| crystal | space group | system | method | remark | result |
|---|---|---|---|---|---|
| process WCl3Br(g) + e⁻ → WCl2Br(g) + Cl⁺(g) + 2e⁻ | - | - | ωB97M-V//ωB97X-D3(BJ) | not checked against measurements | thermodynamic threshold (T = 0 K) 16.80 eV |
| 4H-SiC | No. 186 | B-B pair (B_Si–B_C), most stable geometry for each charge state | HSE06 hybrid DFT | the pair may not be bound; not checked against measurements | Fermi level above EV at which the stable charge state changes between -1 and -2, for a hydrostatic volume change of -1.5% 1.801 eV; Fermi level above EV at which the stable charge state changes between -1 and -2, for a hydrostatic volume change of +1.5% 1.783 eV; CTL (-1/-2) referenced to the valence band edge, -2% in-plane biaxial strain on (001) 1.778 eV; CTL (-1/-2) referenced to the valence band edge, +2% in-plane biaxial strain on (001) 1.667 eV; (-1/-2) charge transition level above the VBM at -1% strain under uniaxial stress along [100], most favorable defect orientation 1.744 eV; (-1/-2) charge transition level above the VBM at +1% strain under uniaxial stress along [100], most favorable defect orientation 1.759 eV |
| polar orthorhombic (Pca2_1) ZrO2, La on 12.5% of cation sites, Ti on 6.25% of cation sites, compensating O vacancies on 3.12% of O sites | - | stress-free, Zr26La4Ti2O62 SQS supercell, one configuration | HSE06 on r2SCAN+rVV10 geometries | not checked against measurements; the polar phase is strongly distorted | theoretical bandgap energy (counting any defect levels) 4.50 eV |
| solution-phase reaction H3PO4 + InCl2(NH2)(H2O) → NH3 + P(O)(OH)2(OInCl2(H2O)) with water as the solvent | - | 1 M undissociated species in pure water, implicit solvent only | PBE0-D3(BJ)/SMD//B3LYP-D4 | checked against only a few measurements | reaction free energy at 25 °C 4.7 kJ/mol |
| isolated system of one neutral sulfur atom and one neutral iron atom | - | lowest electronic state obtained, classical binary collision, repulsive part of the potential only, energy in the centre-of-mass frame | scalar-relativistic PBE0 | not checked against measurements | momentum-transfer cross section at 100 eV 2.91 Å²; momentum-transfer cross section at 300 eV 1.77 Å²; momentum-transfer cross section at 1000 eV 0.901 Å²; momentum-transfer cross section at 3000 eV 0.419 Å² |
| the gas-phase reaction SnH3Et → SnH3 + Et | - | - | r2SCAN-D4//PBE0-D3(BJ) | - | bond dissociation energy at 298 K (as an enthalpy) 240.7 kJ/mol |
| amorphous indium gallium zinc oxide with an atomic ratio of In:Ga:Zn = 4:1:1 | - | O atom (bonded to 3 In; to 4 In without the defect; 2.37 Å from the defect) at an O vacancy holding two H (charge +2; as one H on metal and a hydroxyl; the missing O was bonded to 4 In; nearest metals In at 2.1 Å, In at 2.2 Å, In at 2.3 Å, In at 2.7 Å and In at 3.6 Å) | r2SCAN meta-GGA | such values missed their lab check; a learned potential made the glass; includes a lasting rearrangement of the glass | oxygen-17 quadrupolar coupling C_Q 2.81 MHz; asymmetry ηQ of the quadrupole coupling tensor 0.25 |
| gas-phase dissociative electron attachment e⁻ + MoOCl(OiPr) → MoOCl + OiPr⁻ | - | - | B2GP-PLYP-D3(BJ)//ωB97X-D3(BJ) | not checked against measurements | thermodynamic threshold (T = 0 K) 2.58 eV |
| B⁺ formation from B(PH3)⁺ via PH3 loss in the gas phase | - | - | ωB97M-V//ωB97X-D3(BJ) | not checked against measurements | E_diss at 0 K 1.93 eV |
| monoclinic P21/c Hf0.5Zr0.5O2 with 6.25% cation-site Sc doping and 1.56% of O sites vacant for charge compensation | - | in-plane lattice fixed to the polar phase's (001) plane at +3% biaxial strain, most stable orientation of this phase, one Hf15Zr15Sc2O63 special quasirandom structure | HSE06 on r2SCAN+rVV10 geometries | not checked against measurements | relative energy (polar Pca2_1 film = 0) -125.9 meV per formula unit |
| zinc-blende GeSi | F-43m | Au on Ge's site | r2SCAN with HSE06 band edges | - | zero-phonon line for hole capture in charge state -1 0.57 eV |
| bare (110)-oriented molybdenum surface | - | ordered monolayer of the phosphonic acid C11H25O3P (R-PO(OH)2 → RPO3H* + ½ H2, R = undecyl), Γ = 3.58 molecules nm⁻², 1/cell | optB88-vdW on rev-vdW-DF2 geometries | this kind of calculation missed its lab check; such changes were mostly too negative; noisy by about 0.05 eV | change in work function after coating (Δφ) -1.93 eV |
| amorphous GaZnO_x (Ga/Zn = 2/1) | - | Ga atom (neighbours O at 1.83, 1.85, 1.87 and 1.88 Å; nearest metal Ga at 3.03 Å; 4.53 Å from the defect) at an O vacancy (charge +1; the missing O was bonded to 2 Ga and 1 Zn; nearest metals Ga at 1.7 Å, Ga at 1.8 Å, Zn at 2.2 Å, Zn at 3.0 Å and Ga at 3.0 Å) | LAK on r2SCAN geometries | not checked against measurements; a learned potential made the glass; the isotropic part lacks core polarization; this form is never the stable one in HSE06 | ⁶⁹Ga isotropic HFC constant 54.2 MHz; smallest-magnitude principal component of the ⁶⁹Ga HFC tensor 51.3 MHz; ⁶⁹Ga hyperfine tensor eigenvalue of second-largest magnitude 51.6 MHz; largest-magnitude principal value of the ⁶⁹Ga hyperfine tensor 59.6 MHz |
| interstitial F in amorphous Ga-Zn oxide (Ga:Zn = 5:1) | - | at a site where it rests at charge -1 as a fluoride ion, with F bonded to Ga at 1.96 Å, Ga at 2.06 Å, Fermi level at the conduction band minimum, against ½F2 | HSE06 hybrid DFT | a learned potential made the glass; not checked against measurements; one site in one model | formation energy of the defect in the -1 charge state -3.86 eV |
| pristine (010) facet of Pnma NiSi (smallest lattice constant b) | - | Mo atom (bonded to 2 O and 2 Cl, and to 2 Si and 2 Ni of the surface) of intact adsorbed MoO2Cl2, adsorption density 0.89 nm⁻² | PBEsol ΔSCF on r2SCAN+rVV10 geometries | its lab check passed, but had no case like this; the thin slab distorts; the surface is metastable, as it has a lower form; its calibration, in a metal, may not carry over; less sure for a transition metal in a compound | Mo 3d5/2 XPS peak position on a Fermi-referenced binding-energy scale calibrated with one measured line 228.71 eV |
| formation of the TaCl⁺/Br⁻ ion pair in electron collisions with free TaClBr molecules | - | - | r2SCAN-D4//ωB97X-D3(BJ) | not checked against measurements; a ground state's spin is unsure | thermodynamic threshold (T = 0 K) 8.63 eV |
| cubic diamond (C) | - | substitutional Os dopant (Os_C), most stable geometry for each charge state | HSE06 hybrid DFT | - | charge-state -1 relaxation volume, Fermi level pinned to the valence band edge 14.2 Å³; charge-state -1 relaxation volume, Fermi level pinned to the conduction band edge 13.4 Å³; gradient of formation energy against tensile biaxial strain, (001) plane, charge -1, p-type limit (EF at VBM) -736 meV/%; strain sensitivity of the defect formation energy under [110] uniaxial tensile stress, signed minimum over orientations (q = -1, Fermi level at VBM) -385 meV/%; max. dE_f/dε over orientations (uniaxial stress ∥ [110], tensile ε > 0, q = -1, EF = E_VBM) -344 meV/% |
| gas-phase protolysis Ti(N(CH3)2)4 + N2H4 → Ti(N(CH3)2)3(NH2NH) + HN(CH3)2 | - | - | transition-state theory with Eckart tunneling on PBE0-D3(BJ)//ωB97X-D3(BJ) | the same calculation in ωB97M-V missed its lab check on rates | log10 of the bimolecular rate constant in cm³/(molecule·s) at 100 °C (high-pressure limit) -20.5; log10 of the bimolecular rate constant in cm³/(molecule·s) at 200 °C (high-pressure limit) -19.5; log10 of the bimolecular rate constant in cm³/(molecule·s) at 300 °C (high-pressure limit) -18.8; log10 of the bimolecular rate constant in cm³/(molecule·s) at 400 °C (high-pressure limit) -18.2 |
| the gas-phase reaction SbF3 + NH3 → SbF2(NH2) + HF | - | - | PBE0-D3(BJ) | not checked against measurements; the saddle lies below the separated products; the barrier from the reactants' complex may be much higher | one-step barrier height in enthalpy at 298 K with respect to the free reactants 20.8 kJ/mol; activation entropy at 298 K and 1 bar for a single step, relative to separated reactants -141 J/(mol K) |
| gas-phase reaction TiHBr3 → TiBr2 + HBr | - | - | PBE0-D3(BJ) | - | magnitude of the imaginary vibrational frequency at the first-order saddle point 492 cm⁻¹; d(Ti-H) of the breaking bond in the transition state 2.555 Å; d(Ti-Br) of the breaking bond in the transition state 2.651 Å; d(Br-H) of the forming bond in the transition state 1.452 Å |
| gas-phase reaction MoBr5 + SiH4 → MoHBr4 + SiH3Br | - | - | transition-state theory on ωB97M-V//PBE0-D3(BJ) | not checked against measurements | log10 of the pseudo-first-order rate coefficient (s⁻¹) at 200 °C under 100 Pa of the co-reactant -3.4; log10 of the pseudo-first-order rate coefficient (s⁻¹) at 300 °C under 100 Pa of the co-reactant -2.4; log10 of the pseudo-first-order rate coefficient (s⁻¹) at 400 °C under 100 Pa of the co-reactant -1.7 |
| orthorhombic Hf0.5Zr0.5O2 sandwiched between two TiN(111) electrodes with 5.6 extra O/nm² | - | N atom (bonded to 6 Ti at 2.06 to 2.16 Å; 1.0 Å into the electrode from the electrode's outer plane that the polarization points towards) in a stack | r2SCAN meta-GGA | one small model of the interface; the oxide has a head-to-head domain wall | net atomic charge of N from Bader analysis of the ground state -1.89 e |
| abstraction reaction SiH2I2 + Cl → SiHI2 + HCl in the gas phase | - | - | r2SCAN-D4//ωB97X-D3(BJ) | - | ΔrH(298 K) -83.6 kJ/mol |
| reaction Al(Me-amd)I* → AlI* + Me-amd* on θ-CuAl2(001) | - | Me-amd: N,N'-dimethylacetamidinate | non-spin-polarized r2SCAN+rVV10//rev-vdW-DF2 in VASP | the same calculation in rev-vdW-DF2 missed its lab check; these minima needn't be the lowest | ΔE‡_fwd relative to the local minimum adjoining the TS on the reactant side 0.070 eV; reverse activation barrier from the local minimum immediately after the transition state 0.349 eV |